Calculated properties

Within r²SCAN, Hf2CoGe2 [C2/m] (at 15 GPa) (remark: doubtful) is found to have a cell length c of 9.251 Å.
Tl₂NbO₃F [I4mm, tetragonal] (-1.5% [100] uniaxial strain) was studied in r²SCAN, where its cell length c equals 15.32 Å, its theoretical density equals 8.004 g/cm³, its average distance from each atom to its closest neighbor equals 2.212 Å, its maximum distance from Nb to its first-shell neighbors equals 2.241 Å and its average transverse strain equals 0.536 %.
Pb₃Ge₂Sn [I-4m2, tetragonal] was studied in r²SCAN (remark: doubtful: two programs disagree under PBEsol), where its cell length c equals 19.91 Å.
Within r²SCAN, TiPt2Al4 [R-3m] (+0.75% biaxial strain in the (11-20) plane) is found to have a cell length c of 21.04 Å, a theoretical density of 8.162 g/cm³, an average distance from each atom to its closest neighbor of 2.554 Å, a distance from titanium to the closest atom in its first coordination shell of 2.725 Å, a maximum distance from Ti to its first-shell neighbors of 3.015 Å and a strain along the (11-20) plane normal of -0.697 %.
Within r²SCAN, BaRhIrSn₂ [I-4m2, tetragonal] (-1.2% (100) biaxial strain) is found to have a cell length c of 11.88 Å, a theoretical density of 9.330 g/cm³, an average distance from each atom to its closest neighbor of 2.795 Å, a distance from iridium to the closest atom in its first coordination shell of 2.603 Å, a maximum distance from Ir to its first-shell neighbors of 2.619 Å and a strain along the (100) plane normal of 0.930 %.
PtLi [Pmmn, orthorhombic] was studied in GGA-PBEsol (remark: doubtful), where its cell length c equals 5.080 Å.
Ag₂SnCl₆ [R-3, rhombohedral] (-1% (0001) biaxial strain) was studied in r²SCAN+D3(BJ) (remark: doubtful), where its cell length c equals 17.05 Å.
BaRuO3 [P63mc] (-3% biaxial strain in the (10-10) plane) was studied in r²SCAN, where its cell length c equals 4.923 Å, its theoretical density equals 6.819 g/cm³, its average distance from each atom to its closest neighbor equals 2.150 Å, its distance from oxygen to the closest atom in its first coordination shell equals 1.984 Å, its maximum distance from O to its first-shell neighbors equals 2.004 Å and its strain along the (10-10) plane normal equals 1.901 %.